DFT results

DFT (r2SCAN) gives ZrCuGeAs [P4/nmm, No. 129] a r²SCAN adhesion energy per unit area on zinc (0001) of 1.42 J/m².
DFT (r2SCAN) predicts that ZrCuGeSi [P4/nmm, No. 129] has a r²SCAN adhesion energy per unit area on zinc (0001) of 1.67 J/m² and a Wad/W_coh with Zn(0001) (r2SCAN) of 2.148.
DFT (r2SCAN) predicts that Mo9Ni7P6 [P-1] (partner: Zn(0001), face: (0 1 0)) has a r²SCAN adhesion energy per unit area on zinc (0001) of 2.32 J/m² and a Wad/W_coh with Zn(0001) (r2SCAN) of 2.977.